DFT results

Crystal; Space group; System; Theory; Remark; Result; measured
antimony sesquioxide; P21/m; -; LDA (VWN); doubtful; hole eff. mass (directional harmonic avg.) 1.365 m₀; -
ZrW2AlC2; P63/mmc; -; GGA-PBEsol; -; formation energy -0.39 eV per atom; -
TiSn2NbS8; P3m1; -; LDA; -; electronic density of states near the Fermi level (within about 0.4 eV) 0.267 states/eV per atom; -
RbPtO6I; P312; on the lattice of KPtO6I; WC; -; theoretical band gap 2.02 eV; -
BaAu2SnSeO3; P1; -; r²SCAN; -; conduction-band effective mass 0.54 m₀; -
MnTi2S4; C2/m; at 2 GPa; MACE-MPA-0 (machine-learned potential); -; average volume per atom 16.8 Å³ per atom; -
KSc2NbO6; R3; -; r²SCAN; doubtful; conduction-band effective mass 3.48 m₀; -
U2AsN2; P-3m1; -; HSE; -; "electronic density of states near the Fermi level (within about 0.2 eV) 0.322 states/eV per atom; electron spin polarization in an energy window around EF 100 %; largest local spin magnetic moment μ_spin 1.310 μB"; ordered moment = 1.3 μB (for U, 4.2 K)
ZrTiV3Pt; R3m; -; GGA-PBEsol; -; electronic density of states near the Fermi level (within about 0.2 eV) 0.858 states/eV per atom; -
KAgCl3; R-3c; +1.6% biaxial strain in the (0001) plane, other dimensions held; HSE; -; theoretical band gap 0.00 eV; -
PdPt2Si4; R-3m; -2.4% biaxial strain in the (0001) plane; rSCAN; -; electronic density of states near the Fermi level (within about 0.2 eV) 0.320 states/eV per atom; -
tungstia; P-421m; -; GGA-PBEsol; doubtful; hole eff. mass (directional harmonic avg.) 1.700 m₀; -
ordered Sn0.5Si0.125Ge0.375; Pmm2; -; r²SCAN; -; electronic density of states near the Fermi level (within about 0.2 eV) 0.067 states/eV per atom; -
ordered In0.75Al0.25Sb0.25P0.5As0.25; Ima2; +2% biaxial strain in the (001) plane; GGA-PBEsol; -; "strain-induced change in total energy 5.118 meV/atom; mean in-plane stress σ∥ (positive = tensile) 1.509 GPa"; -
thortveitite (scandium pyrosilicate); C2/m; -; MS1; -; theoretical minimum vertical band gap 5.141 eV; -
ordered YAgHf0.5Zr0.5S4; C2/m; -; SCAN+rVV10; -; theoretical band gap 0.87 eV; -
Cd4S3Se; Pm; +4.5% shear strain between [100] and [001]; CHGNet 0.3.0+D3(BJ) (machine-learned potential); -; "strain-induced change in total energy 0.931 meV/atom; shear stress component 0.257 GPa"; -
MgSnP2O8; C2/m; -0.5% biaxial strain in the (010) plane; r²SCAN; -; "longest Mg–X distance (X = first-shell neighbor) 2.191 Å; strain perpendicular to the (010) plane 0.220 %"; -
Ga7As6Sb; R3m; +1% biaxial strain in the (0001) plane; BEEF-vdW; -; "strain-induced change in total energy 1.764 meV/atom; mean in-plane stress σ∥ (positive = tensile) 1.236 GPa"; -
HfTaNb; P3m1; -; GGA-PBEsol; without LO-TO splitting; highest-frequency Γ mode without LO–TO splitting 141 cm-1; -
Ti3VRu2Si4; Amm2; -1.5% uniaxial strain along [010]; r²SCAN; -; average volume per atom 14.3 Å³ per atom; -
TaPd6Zn; P4/mmm; -; GGA-PBEsol; -; B0 203 GPa; -
PtPdSi; Amm2; -; PET-OMat-S (machine-learned potential); -; average volume per atom 14.6 Å³ per atom; -
LiIrSn2O6; R3; on the lattice of LiIrPb2O6; HSE; -; theoretical band gap 1.02 eV; -